Calculated properties

DFT-HSE06 gives rhombohedral ordered Mg0.25Zn0.75S in R3m a density of 3.517 g/cm³, a mean distance to the nearest neighbour of 2.357 Å, a lattice constant a of 3.872 Å, a lattice constant c of 38.04 Å and a mean distance from the Zn site to its 4 nearest neighbours of 2.360 Å. DFT-HSE06 gives cubic Ba2IrO6 in Fm-3m a calculated band gap of 0.0 eV. rSCAN predicts that C4H4Cl2 in P-1 (at 4.5 GPa) has a calculated smallest direct gap of 2.342 eV. DFT-PBEsol gives monoclinic CuCoP2O7 in C2 (at 16 GPa) a longest distance from Co to its first shell of neighbours of 1.973 Å and a change in volume of -9.207 %. BEEF-vdW predicts that V2CrFe in Fm-3m (+3% shear strain between [110] and [001]) has a density of states within about 0.2 eV of the Fermi level of 0.520 states/eV per atom, a mean Fermi velocity of 2.587 10⁵ m/s, an energy relative to the unstrained cell of 2.657 meV/atom and a shear stress of 2.396 GPa. DFT-PBEsol predicts that trigonal W2Si in P-31m (biaxial ε∥ = -1%, (0001) plane) has a density of states within about 0.2 eV of the Fermi level of 0.425 states/eV per atom, an energy relative to the unstrained cell of 1.195 meV/atom and a mean in-plane stress, positive in tension of -0.973 GPa. DFT-HSE06 gives orthorhombic Hf2CN in Pmm2 (remark: doubtful: it includes the strain energy of another functional's geometry) a formation energy of -1.6 eV/atom. HSE03 gives Y4SnSbS2 in P2/m a volume of 25 Å³/atom. vdW-DF3-opt1 gives Y2Pd5Si2 in P4/mmm a density of states within about 0.2 eV of the Fermi level of 0.331 states/eV per atom. WC gives Ti5Rh4Co in P4/mmm a density of states within about 0.2 eV of the Fermi level of 1.133 states/eV per atom and a spin polarisation near the Fermi level of 1.19 %. DFT-r2SCAN gives orthorhombic CeRu2CP in Cmcm (biaxial ε∥ = +1.5%, (001) plane) an energy relative to the unstrained cell of 6.886 meV/atom and a mean in-plane stress, positive in tension of 4.916 GPa. HSEsol predicts that Mn6GaGe in P4/mmm (+2% biaxial strain in the (100) plane, other dimensions held) has a density of states within about 0.2 eV of the Fermi level of 0.354 states/eV per atom, a spin polarisation near the Fermi level of 16.86 %, a largest spin moment on one atom of 4.491 μB, an energy relative to the unstrained cell of 6.944 meV/atom and a mean in-plane stress, positive in tension of 3.328 GPa. r²SCAN-L gives monoclinic ordered Sb2S0.5Se2.5 in C2/m a density of states within about 0.2 eV of the Fermi level of 0.118 states/eV per atom. mTASK predicts that tetragonal Al3NbMo4 in P4/mmm (biaxial ε∥ = -1.5%, (100) plane) has a density of states within about 0.2 eV of the Fermi level of 0.502 states/eV per atom. DFT-HSE06 predicts that monoclinic RbTaP2O8 in C2/m (+1% [001] uniaxial strain) has a volume of 17 Å³/atom. DFT (LDA) predicts that monoclinic Sb2AsS2 in C2/m (biaxial ε∥ = +4.5%, (100) plane) has an energy relative to the unstrained cell of 23.80 meV/atom and a mean in-plane stress, positive in tension of 3.585 GPa. rMS-RPBEl gives CoPtAgCu in Pmm2 a density of states within about 0.2 eV of the Fermi level of 0.594 states/eV per atom, a mean Fermi velocity of 4.532 10⁵ m/s, a spin polarisation near the Fermi level of -40.53 % and a largest spin moment on one atom of 2.102 μB. DFT-r2SCAN predicts that tetragonal Zr4WC4 in I4/m has a formation energy of -0.8 eV/atom. DFT-HSE06 gives Rb2InBiBr6 in R3 a calculated smallest direct gap of 2.264 eV and a hole mass (harmonic mean over directions) of 0.262 m_e. PBEsol+D3(BJ)-ATM gives tetragonal germanium diselenide in I-42d (at 4 GPa) a hole mass (harmonic mean over directions) of 0.246 m_e. DFT-r2SCAN gives cubic FeCo2Pb in Fm-3m a volume of 14 Å³/atom. DFT-r2SCAN predicts that Co2Sn3 in C2/m has a density of 8.354 g/cm³, a mean distance to the nearest neighbour of 2.515 Å, a lattice constant a of 17.36 Å, a lattice constant b of 3.998 Å, a lattice constant c of 8.353 Å and a β of the conventional cell of 102.8 °. DFT-r2SCAN gives a nanosheet of WReSeS3 (uniaxial strain of -2% parallel to the shortest primitive vector) (remark: doubtful) a work function of 4.3 eV. rev-vdW-DF2 predicts that CrB-type niobium monoboride has a density of states within about 0.2 eV of the Fermi level of 0.245 states/eV per atom and a mean Fermi velocity of 5.821 10⁵ m/s. DFT (LDA) predicts that monoclinic C3H8ClNO4 in P2_1/c (at 3 GPa) has a calculated band gap of 6.8 eV. DFT-HSE06 predicts that tetragonal CuAuLi8 in I4_1/a (biaxial ε∥ = +0.5%, (001) plane) has a density of states within about 0.4 eV of the Fermi level of 0.323 states/eV per atom. LDA (VWN) predicts that hexagonal Ni3In2Bi in P6/mmm (biaxial ε∥ = +0.75%, (0001) plane) has a density of states within about 0.2 eV of the Fermi level of 0.732 states/eV per atom. PET-OMat-S (machine-learned potential) gives monoclinic RhAu5 in C2/m (remark: without LO-TO splitting) a highest zone-center phonon frequency of 167 cm-1. AM05 predicts that rhombohedral BaLi4Sb2 in R-3m ([0001]–[11-20] shear strain: +2.25%) has a calculated smallest direct gap of 1.065 eV. DFT-r2SCAN gives tetragonal V5W3Pd4 in I4mm (ordering with I4mm symmetry, 33% of pairs unlike) a formation energy of -0.1 eV/atom. DFT-r2SCAN gives rhombohedral Fe3Sn2 in R-3m (+3% [0001] uniaxial strain) a calculated band gap of 0.0 eV. vdW-DF-C09 gives monoclinic Zr2CoGe in P2_1/m (biaxial ε∥ = +1%, (010) plane) a density of states within about 0.2 eV of the Fermi level of 0.968 states/eV per atom.